First-principles data

| Crystal | Symmetry | Case | Theory | Remark | Result |
|---|---|---|---|---|---|
| AlB$_{6}$O$_{18}$Sr$_{6}$Y | No. 148 | electrons | HSE06 + SOC | - | S at carrier concentration 1e+18 cm⁻³ and T = 900 K -550 uV/K; S at carrier concentration 1e+19 cm⁻³ and T = 900 K -354 uV/K; S at carrier concentration 1e+20 cm⁻³ and T = 900 K -170 uV/K; S at carrier concentration 1e+21 cm⁻³ and T = 900 K -43 uV/K |
| In$_{2}$S$_{6}$Zn$_{3}$ | No. 156 | electrons | HSE06 + SOC | - | S at carrier concentration 1e+18 cm⁻³ and T = 900 K -381 uV/K; S at carrier concentration 1e+19 cm⁻³ and T = 900 K -258 uV/K; S at carrier concentration 1e+20 cm⁻³ and T = 900 K -107 uV/K |
| BaZnV2O7 | P21/c | holes | r2SCAN + SOC | The holes are so heavy that they may hop rather than move in bands, which the calculation assumes | S at carrier concentration 1e+18 cm⁻³ and T = 900 K 792 uV/K; S at carrier concentration 1e+19 cm⁻³ and T = 900 K 594 uV/K; S at carrier concentration 1e+20 cm⁻³ and T = 900 K 395 uV/K; S at carrier concentration 1e+21 cm⁻³ and T = 900 K 198 uV/K |
| F$_{2}$O$_{6}$P$_{2}$Pt | No. 147 | electrons | r2SCAN + SOC | The electrons are so heavy that they may hop rather than move in bands, which the calculation assumes | S at carrier concentration 1e+18 cm⁻³ and T = 900 K -892 uV/K; S at carrier concentration 1e+19 cm⁻³ and T = 900 K -693 uV/K; S at carrier concentration 1e+20 cm⁻³ and T = 900 K -494 uV/K; S at carrier concentration 1e+21 cm⁻³ and T = 900 K -295 uV/K |